Calculations on near-interface Mg_Ga plus H in an a-SiO2/a-InGaZnO4 stack (at a depth of 2.7 Å in amorphous InGaZnO4 from interface 1) with HSE06 hybrid DFT (remark: one site in one model; not checked against measurements) yield a binding energy (positive if bound) relative to interstitial H 6.0 Å into the amorphous InGaZnO4, Fermi level at the VBM of amorphous InGaZnO4 of -0.30 eV, a binding energy (positive if bound) relative to interstitial H 6.0 Å into the amorphous InGaZnO4, Fermi level at mid-gap of amorphous InGaZnO4 of 0.49 eV and a H binding energy relative to interstitial H 6.0 Å into a-InGaZnO4, positive if bound, E_F at the CBM of a-InGaZnO4 of 0.49 eV.